{"formula": "a-In–Ga–Zn–O with cation ratio In:Ga:Zn = 1:3:6", "case": "Zn atom (bonded to 4 O; 3.75 Å from the defect) at an O vacancy holding one H (charge -1; as H on metal; the missing O was bonded to 1 Ga and 3 Zn; nearest metals Zn at 1.4 Å, Zn at 1.4 Å, Zn at 1.6 Å, Zn at 3.4 Å and Zn at 3.4 Å)", "xc": "LAK on r2SCAN geometries", "remark": "such values missed their lab check; a learned potential made the glass; metals trap two of the electrons, and in HSE06 such forms are almost never as stable as charge +1", "quadrupole coupling C_Q of ⁶⁷Zn [MHz]": 21.9}
{"formula": "gas-phase DEA reaction CHFCl + e⁻ → CFCl⁻ + H", "xc": "r2SCAN-D4//ωB97X-D3(BJ)", "remark": "not checked against measurements", "thermochemical threshold energy at 0 K [eV]": 2.15}
{"formula": "nitrogen at the Σ5 [001](310) symmetrical tilt grain boundary in fcc copper", "case": "interstitial solute, areal density 4.95 nm⁻²", "xc": "LAK + Landauer transport", "remark": "the same calculation in r2SCAN missed its lab check on pure metals' clean boundaries; may not be converged", "specific resistance added to the clean boundary's [fΩ m²]": 0.827, "specific resistance [fΩ m²]": 0.984, "mean electron reflection probability [%]": 52.9, "Landauer conductance per area [×10¹⁵ S/m²]": 0.5371}
{"formula": "Zn-site-doped InGaZnO4 (R3m, Mg/(Mg + Zn) = 6.25 at.%, N_Mg = 7.7×10²⁰ cm⁻³)", "case": "crystalline, Ga and Zn in distinct layers, ordered neutral dopants, lattice constants fixed at pristine r2SCAN values, SOC neglected", "xc": "LAK on r2SCAN geometries", "remark": "not checked against measurements", "dopant scattering potential for electrons (rms matrix element times cell volume, between states 0.60 Å⁻¹ apart and 1.09 eV from the band edge) [eV Å³]": 17}